[r2SCAN] Rb2NbCl6 in Fm-3m, (111) surface, 17.2 Å film: surface energy = 0.09 J/m²
[TM] orthorhombic Ga1 Mg1 (0 1 0) surface in #63, 9.8 Å film (remark: doubtful: it includes the strain energy of another functional's geometry): surface energy = 0.89 J/m²